Rh4ZnGe2 (P4/mmm)
functional: DFT (r2SCAN)
unit-cell parameter a: 4.142 Å
unit cell dimension c: 5.834 Å

TaVGe (P4/nmm)
functional: DFT (r2SCAN)
unit-cell parameter a: 3.589 Å
unit cell dimension c: 7.072 Å

ordered HgSn0.5Ge0.5As2 (Fmm2)
functional: DFT (r2SCAN)
unit-cell parameter a: 8.388 Å
b-axis lattice constant: 8.389 Å
unit cell dimension c: 12.30 Å
density ρ: 6.849 g/cc
mean nearest-neighbour distance: 2.540 Å
average distance between Ge and its 4 nearest neighbours: 2.478 Å

Ti2Ga (I4/mmm), Sn substituting for Ga, 1 in 9
functional: DFT (r2SCAN)
unit-cell parameter a: 3.231 Å
unit cell dimension c: 9.427 Å
mean dopant-site bond length (CN = 8): 2.811 Å
relative change in mean atomic volume: 1.455 %

K2Ag2TiS4 (C222), Ta(Ti) center, substitution level 1/4
functional: DFT (r2SCAN)
unit-cell parameter a: 5.950 Å
b-axis lattice constant: 13.08 Å
unit cell dimension c: 5.879 Å
mean dopant-site bond length (CN = 4): 2.323 Å
relative change in mean atomic volume: 0.314 %

Sc4Pd2CuIn (R-3m)
functional: DFT (r2SCAN)
unit-cell parameter a: 4.735 Å
unit cell dimension c: 23.16 Å

T′-La4Ni3O8, Pb(Ni) center (site 2 of 2), substitution level 1/6
functional: DFT (r2SCAN)
unit-cell parameter a: 4.019 Å
unit cell dimension c: 26.42 Å
mean dopant-site bond length (CN = 4): 2.247 Å
relative change in mean atomic volume: 4.313 %

KAl2NbO6 (C2/c)
functional: DFT (r2SCAN)
unit-cell parameter a: 8.795 Å
b-axis lattice constant: 11.55 Å
unit cell dimension c: 6.143 Å

RbAcIn2Br6 (R3), Zn(In) center (site 1 of 2), substitution level 1/6
functional: DFT (r2SCAN)
unit-cell parameter a: 8.153 Å
unit cell dimension c: 21.74 Å
mean dopant-site bond length (CN = 6): 3.126 Å
relative change in mean atomic volume: -2.321 %

Zr2Si (I4/mcm), Ti substituting for Zr, 1 in 16
functional: DFT (r2SCAN)
unit-cell parameter a: 6.602 Å
unit cell dimension c: 5.277 Å
mean dopant-site bond length (CN = 15): 3.182 Å
relative change in mean atomic volume: -1.191 %

LiNbO3-type LiTaO3, In(Ta) center, substitution level 1/8
functional: DFT (r2SCAN)
unit-cell parameter a: 5.141 Å
unit cell dimension c: 14.00 Å
mean dopant-site bond length (CN = 6): 2.121 Å
relative change in mean atomic volume: 1.648 %

Cu2CdGeTe4 (I-42m)
functional: DFT (r2SCAN)
unit-cell parameter a: 6.183 Å
unit cell dimension c: 12.00 Å
lab value: a = 6.121, c = 11.913 Å (stannite, 300 K)

TlCr5Se8 (P-1), V substituting for Cr (site 1 of 3), 1 in 10
functional: DFT (r2SCAN)
unit-cell parameter a: 3.666 Å
b-axis lattice constant: 9.122 Å
unit cell dimension c: 9.709 Å
mean dopant-site bond length (CN = 6): 2.543 Å
relative change in mean atomic volume: 0.926 %

Ga2Al5Sb7 (R3m), Pb(Al) center (site 3 of 5), 6.67% Pb doping
functional: DFT (r2SCAN)
unit-cell parameter a: 4.385 Å
unit cell dimension c: 75.15 Å
mean dopant-site bond length (CN = 4): 2.947 Å
relative change in mean atomic volume: 1.700 %

Ti3MoZn2 (Cmmm)
functional: DFT (r2SCAN)
unit-cell parameter a: 4.402 Å
b-axis lattice constant: 13.05 Å
unit cell dimension c: 3.232 Å
density ρ: 6.623 g/cc
mean nearest-neighbour distance: 2.680 Å
average distance between Ti and its 14 nearest neighbours: 2.901 Å

ordered In0.5GaAl0.5O3 (R-3)
functional: DFT (r2SCAN)
unit-cell parameter a: 5.162 Å
unit cell dimension c: 13.64 Å